Computed values

indium gallium oxide (amorphous, 1 In per 1 Ga), O atom (bonded to 2 In and 1 Ga; to 2 In and 2 Ga without the defect; 2.91 Å from the defect) at an O vacancy holding two H (charge +2; as one H on metal and a hydroxyl; the missing O was bonded to 2 In and 2 Ga; nearest metals Ga at 2.0 Å, In at 2.3 Å, Ga at 2.3 Å, In at 3.0 Å and In at 3.3 Å)
functional: r2SCAN
remark: not checked against measurements; a learned potential made the glass; without the cell's charged background, about 0.2 eV higher per unit of positive charge; with the core hole its sign may differ
initial-state O 1s core-level shift (CLS) from the mean O binding energy in the defect-free film: -0.12 eV
defect-induced initial-state shift in the O 1s binding energy of the same atom: -0.21 eV

In-Ga-Zn oxide (amorphous, 1:4:1 metal atomic ratio), O atom (bonded to 3 Ga; 3.21 Å from the defect) at an O vacancy (charge 0; the missing O was bonded to 1 In, 2 Ga and 1 Zn; nearest metals Ga at 1.5 Å, Zn at 1.7 Å, Ga at 2.3 Å, In at 2.3 Å and Ga at 3.5 Å)
functional: r2SCAN
remark: not checked against measurements; a learned potential made the glass; with the core hole its sign may differ
initial-state O 1s core-level shift (CLS) from the mean O binding energy in the defect-free film: -0.36 eV
defect-induced initial-state shift in the O 1s binding energy of the same atom: -0.34 eV

In-Ga-Zn oxide (amorphous, 3:2:1 metal atomic ratio), O atom (bonded to 3 In and 1 Zn; 3.71 Å from the defect) at interstitial H (charge -1; as a hydroxyl; nearest metals In at 2.6 Å, Ga at 2.6 Å, In at 2.6 Å, In at 2.6 Å and Ga at 2.9 Å)
functional: r2SCAN
remark: not checked against measurements; a learned potential made the glass; it may ionize in a larger cell; metals trap two of the electrons, and in HSE06 such forms are almost never as stable as charge +1; without the cell's charged background, about 0.2 eV higher per unit of positive charge; with the core hole its sign may differ
initial-state O 1s core-level shift (CLS) from the mean O binding energy in the defect-free film: 0.23 eV
defect-induced initial-state shift in the O 1s binding energy of the same atom: -0.03 eV

gallium zinc oxide (amorphous, 1 Ga per 5 Zn), O atom (bonded to 4 Zn; 2.38 Å from the defect) at an O vacancy (charge +2; the missing O was bonded to 1 Ga and 3 Zn; nearest metals Zn at 1.8 Å, Zn at 2.1 Å, Zn at 2.3 Å, Ga at 2.5 Å and Zn at 3.2 Å)
functional: r2SCAN
remark: not checked against measurements; a learned potential made the glass; without the cell's charged background, about 0.2 eV higher per unit of positive charge; with the core hole its sign may differ
initial-state O 1s core-level shift (CLS) from the mean O binding energy in the defect-free film: 0.56 eV
defect-induced initial-state shift in the O 1s binding energy of the same atom: 0.65 eV

indium zinc oxide (amorphous, 1 In per 5 Zn), O atom (bonded to 4 Zn; 2.98 Å from the defect) (the lower in shift of 2 such) at interstitial H (charge -1; as a hydroxyl; nearest metals Zn at 2.3 Å, Zn at 2.5 Å, Zn at 2.5 Å, Zn at 2.5 Å and In at 2.8 Å)
functional: r2SCAN
remark: not checked against measurements; a learned potential made the glass; it may ionize in a larger cell; metals trap two of the electrons, and in HSE06 such forms are almost never as stable as charge +1; includes a lasting rearrangement of the glass; without the cell's charged background, about 0.2 eV higher per unit of positive charge; with the core hole its sign may differ
initial-state O 1s core-level shift (CLS) from the mean O binding energy in the defect-free film: -0.20 eV
defect-induced initial-state shift in the O 1s binding energy of the same atom: -0.17 eV

In-Ga-Zn oxide (amorphous, 10:1:1 metal atomic ratio), O atom (bonded to 3 In and 1 Zn; 3.45 Å from the defect) at an O vacancy holding one H (charge +1; as H on metal; the missing O was bonded to 2 In and 1 Ga; nearest metals In at 1.8 Å, In at 2.2 Å, Ga at 2.8 Å, In at 3.2 Å and In at 3.6 Å)
functional: r2SCAN
remark: not checked against measurements; a learned potential made the glass; without the cell's charged background, about 0.2 eV higher per unit of positive charge; with the core hole its sign may differ
initial-state O 1s core-level shift (CLS) from the mean O binding energy in the defect-free film: -0.15 eV
defect-induced initial-state shift in the O 1s binding energy of the same atom: 0.11 eV

In-Ga-Zn oxide (amorphous, 3:1:1 metal atomic ratio), O atom (bonded to 2 In, 1 Ga and 1 Zn; 3.51 Å from the defect) at an O vacancy (charge 0; the missing O was bonded to 2 In and 2 Zn; nearest metals Zn at 1.5 Å, In at 1.9 Å, In at 2.3 Å, Zn at 2.3 Å and Zn at 3.5 Å)
functional: r2SCAN
remark: not checked against measurements; a learned potential made the glass; it may ionize in a larger cell; with the core hole its sign may differ
initial-state O 1s core-level shift (CLS) from the mean O binding energy in the defect-free film: 0.47 eV
defect-induced initial-state shift in the O 1s binding energy of the same atom: -0.01 eV

gallium zinc oxide (amorphous, 1 Ga per 1 Zn), O atom (bonded to 2 Ga and 1 Zn; 3.51 Å from the defect) at interstitial H (charge -1; as H on metal; nearest metals Ga at 1.5 Å, Zn at 2.1 Å, Ga at 2.7 Å, Zn at 2.9 Å and Ga at 3.1 Å)
functional: r2SCAN
remark: not checked against measurements; a learned potential made the glass; usually not the lowest form at this charge; includes a lasting rearrangement of the glass; without the cell's charged background, about 0.2 eV higher per unit of positive charge; with the core hole its sign may differ
initial-state O 1s core-level shift (CLS) from the mean O binding energy in the defect-free film: -0.26 eV
defect-induced initial-state shift in the O 1s binding energy of the same atom: -0.41 eV

amorphous In-Zn oxide (In:Zn = 1:1), O atom (bonded to 3 In and 1 Zn; 3.54 Å from the defect) at interstitial H (charge -1; as a hydroxyl; nearest metals Zn at 2.3 Å, Zn at 2.5 Å, In at 2.8 Å, Zn at 3.3 Å and In at 3.3 Å)
functional: r2SCAN
remark: not checked against measurements; a learned potential made the glass; it may ionize in a larger cell; metals trap two of the electrons, and in HSE06 such forms are almost never as stable as charge +1; without the cell's charged background, about 0.2 eV higher per unit of positive charge; with the core hole its sign may differ
initial-state O 1s core-level shift (CLS) from the mean O binding energy in the defect-free film: 0.20 eV
defect-induced initial-state shift in the O 1s binding energy of the same atom: -0.06 eV

amorphous In-Ga-Zn oxide (In:Ga:Zn = 1:1:2), O atom (bonded to 1 In, 1 Ga and 2 Zn; 3.05 Å from the defect) at an O vacancy holding one H (charge -1; as H on metal; the missing O was bonded to 1 In, 1 Ga and 2 Zn; nearest metals In at 2.0 Å, Zn at 2.0 Å, Zn at 2.1 Å, Ga at 2.2 Å and Zn at 3.4 Å)
functional: r2SCAN
remark: not checked against measurements; a learned potential made the glass; metals trap two of the electrons, and in HSE06 such forms are almost never as stable as charge +1; without the cell's charged background, about 0.2 eV higher per unit of positive charge; with the core hole its sign may differ
initial-state O 1s core-level shift (CLS) from the mean O binding energy in the defect-free film: 0.61 eV
defect-induced initial-state shift in the O 1s binding energy of the same atom: -0.12 eV

In-Ga-Zn oxide (amorphous, 4:1:1 metal atomic ratio), O atom (bonded to 4 In; 3.70 Å from the defect) at an O vacancy (charge +2; the missing O was bonded to 3 In; nearest metals In at 2.3 Å, In at 2.5 Å, In at 2.8 Å, In at 3.0 Å and In at 3.1 Å)
functional: r2SCAN
remark: not checked against measurements; a learned potential made the glass; without the cell's charged background, about 0.2 eV higher per unit of positive charge; with the core hole its sign may differ
initial-state O 1s core-level shift (CLS) from the mean O binding energy in the defect-free film: 0.03 eV
defect-induced initial-state shift in the O 1s binding energy of the same atom: 0.16 eV

amorphous In-Ga-Zn oxide (In:Ga:Zn = 2:1:1), O atom (bonded to 3 In and 1 Zn; 3.48 Å from the defect) at an O vacancy with one H 2.1 Å away (charge -1; as H on metal; the missing O was bonded to 2 In and 1 Ga; the metals nearest to the vacant site are Ga at 1.5 Å, In at 1.7 Å, In at 2.3 Å, Ga at 3.8 Å and In at 3.9 Å)
functional: r2SCAN
remark: not checked against measurements; a learned potential made the glass; metals trap two of the electrons, and in HSE06 such forms are almost never as stable as charge +1; without the cell's charged background, about 0.2 eV higher per unit of positive charge; with the core hole its sign may differ
initial-state O 1s core-level shift (CLS) from the mean O binding energy in the defect-free film: 0.06 eV
defect-induced initial-state shift in the O 1s binding energy of the same atom: -0.20 eV

amorphous In-Zn oxide (In:Zn = 2:1), O atom (bonded to 2 In and 2 Zn; 3.67 Å from the defect) at an O vacancy holding one H (charge +1; as H on metal; the missing O was bonded to 3 In and 1 Zn; nearest metals In at 2.3 Å, In at 2.4 Å, In at 2.4 Å, Zn at 2.7 Å and In at 2.9 Å)
functional: r2SCAN
remark: not checked against measurements; a learned potential made the glass; the structure isn't a minimum in HSE06; includes a lasting rearrangement of the glass; without the cell's charged background, about 0.2 eV higher per unit of positive charge; with the core hole its sign may differ
initial-state O 1s core-level shift (CLS) from the mean O binding energy in the defect-free film: 0.23 eV
defect-induced initial-state shift in the O 1s binding energy of the same atom: -0.04 eV

indium zinc oxide (amorphous, 5 In per 1 Zn), O atom (bonded to 3 In; 3.81 Å from the defect) at interstitial H (charge +1; as a hydroxyl; nearest metals Zn at 2.3 Å, In at 2.4 Å, In at 2.4 Å, In at 2.6 Å and In at 3.7 Å)
functional: r2SCAN
remark: not checked against measurements; a learned potential made the glass; without the cell's charged background, about 0.2 eV higher per unit of positive charge; with the core hole its sign may differ
initial-state O 1s core-level shift (CLS) from the mean O binding energy in the defect-free film: 0.05 eV
defect-induced initial-state shift in the O 1s binding energy of the same atom: 0.14 eV

amorphous In-Ga oxide (In:Ga = 2:1), O atom (bonded to 2 In and 1 Ga; 3.75 Å from the defect) at interstitial H (charge +1; as a hydroxyl; nearest metals In at 2.4 Å, In at 2.4 Å, In at 2.7 Å, Ga at 2.7 Å and Ga at 2.9 Å)
functional: r2SCAN
remark: not checked against measurements; a learned potential made the glass; without the cell's charged background, about 0.2 eV higher per unit of positive charge; with the core hole its sign may differ
initial-state O 1s core-level shift (CLS) from the mean O binding energy in the defect-free film: 0.19 eV
defect-induced initial-state shift in the O 1s binding energy of the same atom: 0.11 eV

amorphous In-Ga-Zn oxide (In:Ga:Zn = 1:3:6), O atom (bonded to 2 Ga and 1 Zn; 1.85 Å from the defect) at interstitial H (charge +1; as a hydroxyl; nearest metals Zn at 2.4 Å, Zn at 2.4 Å, Zn at 2.5 Å, In at 2.8 Å and Ga at 2.8 Å)
functional: r2SCAN
remark: not checked against measurements; a learned potential made the glass; includes a lasting rearrangement of the glass; without the cell's charged background, about 0.2 eV higher per unit of positive charge; with the core hole its sign may differ
initial-state O 1s core-level shift (CLS) from the mean O binding energy in the defect-free film: -0.30 eV
defect-induced initial-state shift in the O 1s binding energy of the same atom: -0.11 eV

indium zinc oxide (amorphous, 1 In per 2 Zn), O atom (bonded to 2 In and 2 Zn; 3.04 Å from the defect) at an O vacancy with one H 2.9 Å away (charge -1; as H on metal; the missing O was bonded to 1 In and 3 Zn; the metals nearest to the vacant site are Zn at 1.5 Å, Zn at 1.6 Å, Zn at 1.9 Å, In at 2.7 Å and In at 2.9 Å)
functional: r2SCAN
remark: not checked against measurements; a learned potential made the glass; metals trap two of the electrons, and in HSE06 such forms are almost never as stable as charge +1; without the cell's charged background, about 0.2 eV higher per unit of positive charge; with the core hole its sign may differ
initial-state O 1s core-level shift (CLS) from the mean O binding energy in the defect-free film: 0.15 eV
defect-induced initial-state shift in the O 1s binding energy of the same atom: 0.21 eV

In-Ga-Zn oxide (amorphous, 5:1:6 metal atomic ratio), O atom (neighbours In at 2.02 Å (which has 5 O), In at 2.08 Å (5 O), In at 2.17 Å (6 O), In at 2.58 Å (6 O)), non-defective cell, melt-quench realization 6
functional: r2SCAN
remark: not checked against measurements; a learned potential made the glass
initial-state O 1s core-level shift (CLS) from the mean O binding energy in the defect-free film: -0.13 eV

gallium zinc oxide (amorphous, 5 Ga per 1 Zn), O atom (bonded to 3 Ga; 2.61 Å from the defect) at interstitial H (charge -1; as H on metal; nearest metals Ga at 1.5 Å, Zn at 2.1 Å, Ga at 2.5 Å, Ga at 2.8 Å and Ga at 2.9 Å)
functional: r2SCAN
remark: not checked against measurements; a learned potential made the glass; usually not the lowest form at this charge; without the cell's charged background, about 0.2 eV higher per unit of positive charge; with the core hole its sign may differ
initial-state O 1s core-level shift (CLS) from the mean O binding energy in the defect-free film: -0.06 eV
defect-induced initial-state shift in the O 1s binding energy of the same atom: 0.11 eV

amorphous Ga-Zn oxide (Ga:Zn = 2:1), O atom (bonded to 3 Ga; 2.97 Å from the defect) at an O vacancy holding two H (charge 0; as two H on metals; the missing O was bonded to 2 Ga and 2 Zn; nearest metals Ga at 2.2 Å, Ga at 2.4 Å, Zn at 2.5 Å, Zn at 2.6 Å and Ga at 3.6 Å)
functional: r2SCAN
remark: not checked against measurements; a learned potential made the glass; with the core hole its sign may differ
initial-state O 1s core-level shift (CLS) from the mean O binding energy in the defect-free film: -0.57 eV
defect-induced initial-state shift in the O 1s binding energy of the same atom: -0.05 eV

In-Ga-Zn oxide (amorphous, 2:3:1 metal atomic ratio), O atom (of a hydroxyl; neighbours Zn at 2.02 Å (which has 4 O), In at 2.19 Å (6 O), In at 2.25 Å (6 O); H at 1.017 Å; 1.02 Å from the defect) at interstitial H (charge +1; as a hydroxyl; nearest metals Ga at 2.5 Å, In at 2.6 Å, Zn at 2.7 Å, In at 2.8 Å and Ga at 2.8 Å)
functional: r2SCAN
remark: not checked against measurements; a learned potential made the glass; without the cell's charged background, about 0.2 eV higher per unit of positive charge; with the core hole its sign may differ
initial-state O 1s core-level shift (CLS) from the mean O binding energy in the defect-free film: 0.77 eV
defect-induced initial-state shift in the O 1s binding energy of the same atom: 1.20 eV

amorphous Ga-Zn oxide (Ga:Zn = 1:2), O atom (bonded to 1 Ga and 2 Zn; 3.44 Å from the defect) at an O vacancy holding one H (charge -1; as H on metal; the missing O was bonded to 1 Ga and 3 Zn; nearest metals Zn at 1.3 Å, Ga at 1.7 Å, Zn at 2.0 Å, Zn at 2.1 Å and Zn at 3.2 Å)
functional: r2SCAN
remark: not checked against measurements; a learned potential made the glass; it may ionize in a larger cell; metals trap two of the electrons, and in HSE06 such forms are almost never as stable as charge +1; without the cell's charged background, about 0.2 eV higher per unit of positive charge; with the core hole its sign may differ
initial-state O 1s core-level shift (CLS) from the mean O binding energy in the defect-free film: -0.31 eV
defect-induced initial-state shift in the O 1s binding energy of the same atom: -0.14 eV

amorphous InGaZnO4 (cooled at 270 K/ps), O atom (bonded to 3 In and 1 Zn; 2.78 Å from the defect) at interstitial H (charge -1; as a hydroxyl; nearest metals In at 2.4 Å, In at 2.6 Å, Zn at 2.6 Å, Zn at 2.8 Å and Ga at 2.9 Å)
functional: r2SCAN
remark: not checked against measurements; a learned potential made the glass; it may ionize in a larger cell; metals trap two of the electrons, and in HSE06 such forms are almost never as stable as charge +1; includes a lasting rearrangement of the glass; without the cell's charged background, about 0.2 eV higher per unit of positive charge; with the core hole its sign may differ
initial-state O 1s core-level shift (CLS) from the mean O binding energy in the defect-free film: -0.27 eV
defect-induced initial-state shift in the O 1s binding energy of the same atom: 0.11 eV

amorphous Ga2O3, O atom (of a hydroxyl; neighbours Ga at 1.88 Å (which has 4 O), Ga at 1.88 Å (5 O); H at 1.015 Å; 1.01 Å from the defect) at interstitial H (charge -1; as a hydroxyl; nearest metals Ga at 2.4 Å, Ga at 2.4 Å, Ga at 2.5 Å, Ga at 3.0 Å and Ga at 3.2 Å)
functional: r2SCAN
remark: not checked against measurements; a learned potential made the glass; metals trap two of the electrons; without the cell's charged background, about 0.2 eV higher per unit of positive charge; with the core hole its sign may differ
initial-state O 1s core-level shift (CLS) from the mean O binding energy in the defect-free film: 0.94 eV
defect-induced initial-state shift in the O 1s binding energy of the same atom: 1.10 eV